At the DFT-PBE level, zinc-blende BeSe (F-43m) (-1.5% biaxial strain in the (001) plane) shows an average electron effective mass of 0.35 m0.
According to optB86b-vdW, lithium carbodiimide (Li2CN2) (I4/mmm) has an average electron effective mass of 0.74 m0.
At the DFT-PBEsol level, β-sodium azide (at 5 GPa) shows an average electron effective mass of 1.36 m0.
According to DFT (LDA), InN2Sc (P3m1) has an average electron effective mass of 0.20 m0.
At the DFT-PBE level, AlInN2 (R3m) shows an average electron effective mass of 0.13 m0.
At the MS2 level, BGaP2 (P-4m2) shows an average electron effective mass of 0.26 m0.
At the rSCAN level, aurous sulfide (Au2S) (Pn-3m) shows an average electron effective mass of 0.26 m0.
According to DFT-PBEsol, akimotoite (MgSiO3) (R-3) (at 3 GPa) has an average electron effective mass of 0.40 m0.
At the PBE+D3(BJ) level, AlAs2B (P-4m2) (+2% biaxial strain in the (001) plane, other dimensions held) shows an average electron effective mass of 0.21 m0.
According to DFT-PBEsol, Br3FRb4 (Pm-3m) has an average electron effective mass of 0.40 m0.
According to DFT-r2SCAN, sphalerite (zinc(II) sulfide) (-0.8% biaxial strain in the (001) plane) has an average electron effective mass of 0.20 m0. Measurements on unstrained ZnS (zincblende, F-43m) find an electron mass of 0.3 m_e (298 K).
At the GLLB-SC level, YGaN2 (P3m1) (-2% biaxial strain in the (0001) plane) shows an average electron effective mass of 0.20 m0.
According to DFT-PBE, K2Te (Fm-3m) has an average electron effective mass of 0.30 m0.
According to DFT-r2SCAN, zinc-blende cadmium telluride (+1.5% uniaxial strain along [001]) has an average electron effective mass of 0.09 m0. When unstrained CdTe (F-43m) is measured, the electron mass is 0.1 m_e (298 K).
At the DFT-PBEsol level, AlGaInP3 (P3m1) shows an average electron effective mass of 0.13 m0.
At the DFT (LDA) level, zinc-blende gallium(III) phosphide (+1% biaxial strain in the (001) plane) shows an average electron effective mass of 0.31 m0. In experiments on unstrained GaP (zincblende, F-43m), the electron mass is 0.34 m_e.